Simulation summary

formula, symmetry, functional, remark, energy of mixing from InPd4Sb3 and InPd4Bi3 in the Imm2 structure [meV/atom]
BiInPd4Sb2, Imm2, r2SCAN+SOC, doubtful: it includes the strain energy of another functional's geometry, 7.955
Bi2InPd4Sb, Imm2, vdW-DF-cx, doubtful: it includes the strain energy of another functional's geometry, 2.654